First-principles data

* C9H13N3O (No. 2): r2SCAN+rVV10 mean C Bader volume 9.7 Å3, mean H Bader volume 5.5 Å3, mean O Bader volume 16.5 Å3, mean N Bader volume 13.0 Å3
* D022-ScAl3 (I4/mmm): r2SCAN mean Sc Bader volume 11.6 Å3, mean Al Bader volume 19.6 Å3
* SrPd2P4 (Fddd): r2SCAN mean Sr Bader volume 19.0 Å3, mean Pd Bader volume 19.7 Å3, mean P Bader volume 18.5 Å3
* Ni5Ru (No. 65): r2SCAN mean Ni Bader volume 10.7 Å3, mean Ru Bader volume 14.0 Å3
* AgO8RbRe2 (No. 12): r2SCAN mean Rb Bader volume 26.6 Å3, mean Ag Bader volume 18.9 Å3, mean Re Bader volume 11.7 Å3, mean O Bader volume 17.0 Å3
* CrEuO6Po (No. 163): r2SCAN mean Eu Bader volume 16.3 Å3, mean Cr Bader volume 7.1 Å3, mean Po Bader volume 12.5 Å3, mean O Bader volume 14.2 Å3
* Ni5RhZn4 (No. 123): r2SCAN mean Ni Bader volume 11.7 Å3, mean Rh Bader volume 14.3 Å3, mean Zn Bader volume 11.2 Å3
* BCuO2 (No. 122): r2SCAN mean Cu Bader volume 10.6 Å3, mean B Bader volume 1.2 Å3, mean O Bader volume 10.1 Å3
* Au2Pt4Si7 (No. 12): r2SCAN mean Pt Bader volume 22.5 Å3, mean Au Bader volume 21.2 Å3, mean Si Bader volume 11.7 Å3
* Au5Ca4Zn2 (No. 10): r2SCAN mean Ca Bader volume 13.9 Å3, mean Au Bader volume 30.3 Å3, mean Zn Bader volume 21.7 Å3
* Ga4MgPt (No. 63): r2SCAN mean Mg Bader volume 6.7 Å3, mean Pt Bader volume 25.2 Å3, mean Ga Bader volume 18.4 Å3
* Al5Ga5Zn2 (No. 12): r2SCAN mean Zn Bader volume 18.7 Å3, mean Ga Bader volume 20.4 Å3, mean Al Bader volume 13.5 Å3
* hexagonal PRuZr: r2SCAN mean Zr Bader volume 12.8 Å3, mean Ru Bader volume 16.5 Å3, mean P Bader volume 16.4 Å3
* La2ZrRh4Sb3 (P-4m2): r2SCAN mean La Bader volume 22.4 Å3, mean Zr Bader volume 15.7 Å3, mean Rh Bader volume 21.9 Å3, mean Sb Bader volume 23.0 Å3
* Sr6FeN5 (P63/mcm): r2SCAN mean Sr Bader volume 19.8 Å3, mean Fe Bader volume 19.1 Å3, mean N Bader volume 21.8 Å3
* Cs2F12NiPd3 (No. 12): r2SCAN+U mean Cs Bader volume 39.2 Å3, mean Ni Bader volume 8.7 Å3, mean Pd Bader volume 13.1 Å3, mean F Bader volume 14.6 Å3
* Ba3P14 (No. 14): r2SCAN mean Ba Bader volume 28.5 Å3, mean P Bader volume 25.4 Å3
* NaCu2HgCl6 (C2/c): r2SCAN+U+rVV10 mean Na Bader volume 8.9 Å3, mean Cu Bader volume 13.9 Å3, mean Hg Bader volume 20.7 Å3, mean Cl Bader volume 29.7 Å3
* C3Nb2S3V4 (No. 15): r2SCAN mean Nb Bader volume 11.7 Å3, mean V Bader volume 8.7 Å3, mean C Bader volume 11.5 Å3, mean S Bader volume 18.2 Å3
* Ca2U2O7 (P-1): r2SCAN+U mean Ca Bader volume 12.3 Å3, mean U Bader volume 15.7 Å3, mean O Bader volume 15.0 Å3
* La2NiO6Sn (No. 148): r2SCAN+U mean La Bader volume 18.0 Å3, mean Ni Bader volume 8.5 Å3, mean Sn Bader volume 9.3 Å3, mean O Bader volume 12.4 Å3
* K2O6PaW (No. 225): r2SCAN mean K Bader volume 17.0 Å3, mean Pa Bader volume 15.8 Å3, mean W Bader volume 9.4 Å3, mean O Bader volume 14.0 Å3
* ScAl2Sn (I4/mmm): r2SCAN mean Sc Bader volume 11.8 Å3, mean Al Bader volume 19.3 Å3, mean Sn Bader volume 26.9 Å3
* CdCu2Nd2 (No. 127): r2SCAN mean Nd Bader volume 21.6 Å3, mean Cu Bader volume 21.1 Å3, mean Cd Bader volume 28.4 Å3
* Mo9NiSi6 (No. 121): r2SCAN mean Mo Bader volume 14.5 Å3, mean Ni Bader volume 11.2 Å3, mean Si Bader volume 13.6 Å3
* Fe3Ge2Ti2 (No. 160): r2SCAN mean Ti Bader volume 9.9 Å3, mean Fe Bader volume 13.2 Å3, mean Ge Bader volume 17.2 Å3
* Cl9Mg2MnTl3 (No. 164): r2SCAN+U+rVV10 mean Tl Bader volume 30.4 Å3, mean Mg Bader volume 5.3 Å3, mean Mn Bader volume 10.7 Å3, mean Cl Bader volume 28.1 Å3
* Al3InP4 (No. 215): r2SCAN mean In Bader volume 20.4 Å3, mean Al Bader volume 6.5 Å3, mean P Bader volume 33.5 Å3
* C10H18O2 (No. 5): r2SCAN+rVV10 mean C Bader volume 8.5 Å3, mean H Bader volume 6.2 Å3, mean O Bader volume 15.8 Å3
* AlNi2O4 (No. 74): r2SCAN+U mean Ni Bader volume 8.9 Å3, mean Al Bader volume 3.1 Å3, mean O Bader volume 11.4 Å3
* NiSrZn2 (No. 166): r2SCAN mean Sr Bader volume 21.5 Å3, mean Ni Bader volume 21.4 Å3, mean Zn Bader volume 20.0 Å3
* RhHf2N2 (I4/mmm): r2SCAN mean Rh Bader volume 17.9 Å3, mean Hf Bader volume 10.9 Å3, mean N Bader volume 10.8 Å3